First-principles data

Within WC, BaInCuS3 (barium indium copper sulfide) (Cmcm, no. 63) is found to have an energy of formation of -1.04 eV/atom.
ZnS (P3m1) was studied in rVV10, where its energy of formation equals -0.92 eV/atom. In experiments on ZnS (phase not stated), the formation enthalpy is -202.9 kJ/mol (298 K).
Within PET-OMAD-S (machine-learned potential), MoZrW2C4 (molybdenum zirconium tungsten carbide) (P2/m, no. 10) is found to have an energy of formation of -0.17 eV/atom.
Pd5Cu2Sb (palladium copper antimonide) (I4/mmm, no. 139) was studied in LDA (remark: doubtful: it includes the strain energy of another functional's geometry), where its energy of formation equals -0.24 eV/atom.